DFT results

We ran r2SCAN+U on Cr₂CuAgO₄ (P6̄m2) and found that its net magnetic moment μ is 0.0 μ_B/atom.